{"formula": "N_O defect near the interface between amorphous HfO2 and the amorphous InGaZn4O7 beneath it", "case": "within a-HfO2, 5.5 Å beyond interface 2, first shell of 4 Hf", "xc": "DFT (r2SCAN)", "remark": "one site in one model; a metastable level in HSE06; the same calculation in HSE06 missed its lab check", "ε(0/-1) − E_VBM, a-InGaZn4O7 [eV]": 0.80}